DFT results

1. Ge3C (P2/m, No. 10), point defect Va_C⁰, 32-site supercell: DFT-r2SCAN mean outward relaxation of the nearest neighbours around the defect 0.255 Å, largest host-atom relaxation distance 1.686 Å
2. NiP3 (Im-3), neutral Ni vacancy, 32-atom cell: DFT-PBEsol mean outward relaxation of the nearest neighbours around the defect -0.089 Å, largest host-atom relaxation distance 0.102 Å